Pb3Hg2Te5 (space group R-3m) | PET-OMat-S (machine-learned potential) | formation energy -0.2 eV atom⁻¹